Simulation summary

| formula | space group | functional | theoretical Eg [eV] |
|---|---|---|---|
| GeSi11C12 | P3m1 | HSE06 | 2.25 |